{"compound": "chalcopyrite ZnSiAs2", "space_group": "I-42d", "system": "O on As's site", "method": "r2SCAN with HSE06 band edges", "(+/−) CTL above the VBM [eV]": 1.08, "(+/−) CTL below the CBM [eV]": 0.69}
{"compound": "PbCl2-type BaF2", "system": "self-trapped electron polaron", "method": "DFT (r2SCAN)", "self-trapping energy [eV]": 0.57, "energy level below the conduction band minimum [eV]": 2.30, "distortion energy E_dist [eV]": 1.73}